Computed values

crystal  space group  theory  remark  formation energy [eV per atom]
FePtPdCo  I-4m2  DFT (PBEsol)  -  -0.08
Hg2Zn2SeTe3  P3m1  AM05  doubtful: it includes the strain energy of another functional's geometry  -0.29
intermetallic Cr4Fe  I4/m  r²SCAN+rVV10  doubtful: it includes the strain energy of another functional's geometry  0.33
HgAg2GeTe2S2  C2  PET-OMAD-S+D3(BJ) (machine-learned potential)  -  -0.10
barium palladium chloride BaPdCl6  R-3m  DFT-LDA  doubtful: it includes the strain energy of another functional's geometry  -1.42
Pu2Pd2In  P4/mbm  PET-OMat-S (machine-learned potential)  not the ground state  -0.56
titanium iron nitride Ti7FeN2  Fm-3m  hybrid DFT (HSE06)  not the ground state; doubtful  -0.80
Zr4PbCdC2  P-6m2  DFT (PBEsol)  -  -0.69
intermetallic Au5In  R32  PET-OMat-S (machine-learned potential)  -  -0.10
Pb3SiC6  R3m  hybrid DFT (HSE06)  doubtful: it includes the strain energy of another functional's geometry  1.64
LiBiS  P21/m  DFT-LDA  -  -0.76
intermetallic Mg2TiAl  P4/mmm  MACE-MPA-0 (machine-learned potential)  -  -0.06